surface reaction BH₃(ads) + F(ads) → BH₂(ads) + HF(ads) on Mo(110) by harmonic transition-state theory on RPBE//rev-vdW-DF2 => log10 of the forward rate constant in s⁻¹ (200 °C, per site at unit coverages) -1.7, log10 of the forward rate constant in s⁻¹ (300 °C, per site at unit coverages) 1.2, log10 of the forward rate constant in s⁻¹ (400 °C, per site at unit coverages) 3.1, log10 of the backward rate constant in s⁻¹ (300 °C, per site at unit coverages) 10.1
SiH* + * → H* + Si* on Ru(101̄1), with * a surface site by harmonic transition-state theory on RPBE//rev-vdW-DF2 (remark: the saddle is mainly another motion than the bond's breaking) => log10 of the forward rate constant in s⁻¹ (200 °C) 7.4, log10 of the forward rate constant in s⁻¹ (300 °C) 8.4, log10 of the forward rate constant in s⁻¹ (400 °C) 9.1, log10 of the backward rate constant in s⁻¹ (300 °C, per site at unit coverages) 6.3